First-principles data

Q: What does GGA-PBEsol give for ordered Lu2Si1.5Ge0.5O7 in #6?
A: The ΔH_f is -3.08 eV atom⁻¹.

Q: What does GGA-PBEsol give for Ba2SrCu3O6 in #12 ((100)-plane biaxial strain: +2.4%, cell clamped out of plane)?
A: The strain energy per atom is 14.20 meV/atom and the average in-plane stress (tensile positive) is 6.309 GPa.

Task: estimate the rSCAN result for YTi2Ge2 in #139.
Answer: theoretical band gap E_g 0.00 eV

Q: What does PET-OMat-S (machine-learned potential) give for InGa3P3Sb in P3m1 (at 2 GPa)?
A: The mean atomic volume is 23.7 Å³/atom.

Task: estimate the DFT-LDA result for GaAl2P3 in #119 (+1% isotropic strain within the (001) plane).
Answer: theoretical direct gap E_g,dir 1.573 eV

Task: estimate the HSE result for ZrRuTe in #216.
Answer: mean atomic volume 20.4 Å³/atom

Task: estimate the PET-OMAD-S (machine-learned potential) result for Ni3N in #182 (-1.2% isotropic strain within the (10-10) plane).
Answer: mean atomic volume 9.4 Å³/atom

Q: What does PET-OMat-S (machine-learned potential) give for HP-Bi2O3 in #159 (-0.8% isotropic strain within the (0001) plane)?
A: The strain energy per atom is 0.610 meV/atom and the average in-plane stress (tensile positive) is -0.742 GPa.

Task: estimate the SevenNet-l3i5 (machine-learned potential) result for Cu3CdZn2O6 in #156.
Answer: G_VRH 14.95 GPa, Hill Young's modulus E_H 43.01 GPa, stiffness matrix element C11 143.8 GPa, stiffness matrix element C12 114.7 GPa, stiffness matrix element C13 96.10 GPa and stiffness matrix element C33 146.0 GPa

Q: What does SCAN+rVV10 give for ordered In0.5Al0.5S in #140?
A: The density of electronic states g(E) within roughly 0.2 eV on either side of the Fermi level is 0.042 states/eV per atom.

Task: estimate the GGA-PBEsol result for BaMgZnGa2 in #119 (uniaxial strain ε = +2% along [110]).
Answer: density of electronic states g(E) within roughly 0.2 eV on either side of the Fermi level 0.457 states/eV per atom, strain energy per atom 1.889 meV/atom and σ (uniaxial, tension positive) 1.252 GPa

Q: What does r²SCAN give for BaCuAgVS4 in #5?
A: The mean atomic volume is 22.8 Å³/atom.

Task: estimate the r²SCAN result for Sc4BiSb3Te4 in #107.
Answer: ΔH_f -0.92 eV atom⁻¹

Q: What does RPA@r2SCAN give for NaCl2F in P4/mmm?
A: The ΔH_f is -1.42 eV atom⁻¹.

Task: estimate the HSE06+D3(BJ) result for SbSe2S3F in #1 (with the lattice vectors of AsSe2S3F) (remark: doubtful: it relaxed to a cell whose proportions differ from the given one's by over 8%).
Answer: theoretical direct gap E_g,dir 1.531 eV

Task: estimate the PBE0 result for SnPtS2Se2 in #12 (uniaxial strain ε = +1.6% along [001]).
Answer: theoretical direct gap E_g,dir 2.255 eV